First-principles data

| compound | symmetry | system | theory | remark | result |
|---|---|---|---|---|---|
| Pt₂Te | P6₃/mmc | - | HISS | - | density of electronic states g(E) within roughly 0.4 eV on either side of the Fermi level 0.344 states/eV per atom |
| SrRh₆Sn₃As | P-6m2 | neutral tin-site vacancy, 33-atom supercell | r²SCAN | - | density of electronic states g(E) within roughly 0.4 eV on either side of the Fermi level 0.541 states/eV per atom |
| MoN | P63/mmc | - | r²SCAN | - | density of electronic states g(E) within roughly 0.4 eV on either side of the Fermi level 0.392 states/eV per atom |
| YCu2O4 | C2/c | Cd substituting for Cu, 1 in 8 | TM | - | density of electronic states g(E) within roughly 0.4 eV on either side of the Fermi level 0.261 states/eV per atom; spin polarization ratio near the Fermi energy 10.70 %; net spin magnetization integrated over the cell 1.95 Bohr magnetons; maximum local spin moment 0.485 Bohr magnetons |
| ordered Ge₀.₅Si₅.₅C | Cm | neutral silicon antisite on the carbon site (site 2 of 2), 28-atom supercell | HISS | - | density of electronic states g(E) within roughly 0.4 eV on either side of the Fermi level 0.007 states/eV per atom |
| AuAl | Pnma | zinc dopant on an aluminum site, 25% Zn-doped | LDA (VWN) | - | density of electronic states g(E) within roughly 0.4 eV on either side of the Fermi level 0.234 states/eV per atom |
| TiNiSi₄ | C2/m | neutral silicon antisite on the nickel site, 36-atom supercell | SG4 | - | density of electronic states g(E) within roughly 0.4 eV on either side of the Fermi level 0.423 states/eV per atom |
| Hf₅Mo₅Ge₆ | P321 | neutral molybdenum-site vacancy (14-fold site), 32-atom supercell | optB88-vdW | - | density of electronic states g(E) within roughly 0.4 eV on either side of the Fermi level 0.663 states/eV per atom |
| NbVIr₆ | P-6m2 | - | HSE06 | - | density of electronic states g(E) within roughly 0.4 eV on either side of the Fermi level 0.305 states/eV per atom; arithmetic mean of the Voigt and Reuss shear moduli 214.5 GPa; Young's modulus (Voigt–Reuss–Hill average) 537.5 GPa; maximum phonon frequency at Γ (simulation cell) 231.8 1/cm; Poisson's ratio from the Hill-averaged bulk and shear moduli 0.253; v_L (polycrystal) 5.828 km/s |
| Y₈AuGe₅ | I-4 | neutral yttrium-site vacancy (next to 1 Au and 2 Ge), 28-atom supercell | BEEF-vdW | - | density of electronic states g(E) within roughly 0.4 eV on either side of the Fermi level 0.565 states/eV per atom |
| La₂PdSi₃ | Fmmm | - | SCAN+rVV10 | - | density of electronic states g(E) within roughly 0.4 eV on either side of the Fermi level 0.427 states/eV per atom |
| CaPd₂GaGe | P4/nmm | neutral native gallium interstitial, 30-atom supercell | PBEsol | - | density of electronic states g(E) within roughly 0.4 eV on either side of the Fermi level 0.485 states/eV per atom |
| Pt5Se2S2 | Pc | - | HSE06 | - | density of electronic states g(E) within roughly 0.4 eV on either side of the Fermi level 0.238 states/eV per atom |
| YRuIn₃ | Pm-3m | neutral native indium interstitial, 30-atom supercell | PBEsol | - | density of electronic states g(E) within roughly 0.4 eV on either side of the Fermi level 0.389 states/eV per atom |
| Hf₄Zr₃C₂N₅ | Cm | sulfur dopant on a carbon site (next to 3 Hf and 3 Zr), 1 of 6 replaced | HSE06 | - | density of electronic states g(E) within roughly 0.4 eV on either side of the Fermi level 0.251 states/eV per atom |
| MgYAu₄Al₂ | R-3m | - | AM05 | - | density of electronic states g(E) within roughly 0.4 eV on either side of the Fermi level 0.369 states/eV per atom |
| purple plague (AuAl₂) | Fm-3m | ruthenium dopant on a gold site, 1 of 8 replaced | HSE12s+SOC | - | density of electronic states g(E) within roughly 0.4 eV on either side of the Fermi level 0.302 states/eV per atom |
| Hf₅Ti₂C₇ | P-1 | sodium dopant on a hafnium site (site 3 of 3), 1 of 10 replaced | BLYP | - | density of electronic states g(E) within roughly 0.4 eV on either side of the Fermi level 0.275 states/eV per atom |
| TaSe₂ | P-6m2 | ruthenium dopant on a tantalum site (site 1 of 3), 1 of 16 replaced | r²SCAN+D3(BJ) | doubtful: the cells may differ in a second way, such as a distortion that only some of them made, so their differences needn't come from the stated change | density of electronic states g(E) within roughly 0.4 eV on either side of the Fermi level 0.485 states/eV per atom |
| Ta4N5 | I4/m | - | HSE03 | - | density of electronic states g(E) within roughly 0.4 eV on either side of the Fermi level 0.150 states/eV per atom |
| Pd₅AuIn₄ | P4/mmm | neutral palladium antisite on the gold site, 40-atom supercell | PBEsol | - | density of electronic states g(E) within roughly 0.4 eV on either side of the Fermi level 0.346 states/eV per atom |
| Ta₃NbV₂C₆ | P4mm | neutral vanadium-site vacancy (site 2 of 2), 48-atom supercell | HSEsol | - | density of electronic states g(E) within roughly 0.4 eV on either side of the Fermi level 0.291 states/eV per atom |
| Pd₂AgZn | Fm-3m | - | HISS | - | density of electronic states g(E) within roughly 0.4 eV on either side of the Fermi level 0.165 states/eV per atom |
| Nb₁₃Au₃ | Pmmm | neutral niobium-site vacancy (site 4 of 6), 32-atom supercell | HISS | - | density of electronic states g(E) within roughly 0.4 eV on either side of the Fermi level 0.767 states/eV per atom |